Computed values

Sr3PbS4 [Pmmm] by DFT (r2SCAN) (remark: without LO-TO splitting) → highest zone-center phonon frequency 242 cm-1
K4Na2Li2Te3Se [Fmm2] by optB88-vdW → energy of mixing from K2NaLiTe2 and K2NaLiSe2 in the P-4m2 structure 7.557 meV/atom